First-principles data

an O vacancy with added N near the interface of monoclinic HfO2(001) on amorphous SiO2, 0.8 Å into the monoclinic HfO2 from interface 2 | HISS (remark: one site in one model; a metastable level in HSE06; the same calculation in HSE06 missed its lab check) | thermodynamic transition level ε(+1/0) referenced to the valence band maximum of monoclinic HfO₂ 3.07 eV | thermodynamic transition level ε(0/-1) referenced to the valence band maximum of monoclinic HfO₂ 3.25 eV